Computed values

Formula & Space group & Theory & Remark & Mixing energy relative to Ge$_4$RuP$_4$ and Sn$_4$RuP$_4$ in the P1 structure [meV per atom] \\
\hline
SnGe$_3$RuP$_4$ & P1 & MS-PBEl & doubtful: it includes the strain energy of another functional's geometry & 38.29 \\